Calculated properties

ZrNbTi2Si4 [Cmmm] by PBEsol -> volume 15.4 Å³/atom
tetragonal VO2 (vanadium oxide) [P42/mnm], fixed SnO2 cell by PBEsol -> density of states within about 0.2 eV of the Fermi level 1.066 states/eV per atom, spin polarisation near the Fermi level 100 %, largest spin moment on one atom 1.160 μB
tetragonal CdPbS2 (cadmium lead sulfide) [P4/mmm] by LAK (remark: doubtful: it includes the strain energy of another functional's geometry) -> formation energy -0.30 eV/atom
rhombohedral GeI2LaY [R3m], +3% equibiaxial strain in (0001) by GW (G₀W₀@PBE) -> calculated band gap 0.84 eV